First-principles data

Formula; Symmetry; Theory; Calculated Eg [eV]
Ba2AgH6; Fm-3m, cubic; r2SCAN; 0.00
Na2PdP2; P4/mbm, tetragonal; HSE06; 0.00